Simulation summary

According to r²SCAN, La at a Hf site in the (100) twin boundary of the monoclinic HfO2 polymorph (substituting for Hf 1.1 Å from the boundary plane, charge state -1, 1 solute per 1.10 nm²) (remark: not checked against measurements; no finite-size charge correction) has an energy change on moving the solute from a substitutional site in bulk HfO2 to the segregation site of -0.13 eV.